First-principles data

Within rev-vdW-DF2, a neutral tungsten vacancy defect in WMoS4 (#51) (24-atom host supercell, chemical potentials taken from the elemental phases) (remark: doubtful) is found to have a defect formation enthalpy ΔHf of 6.4 eV.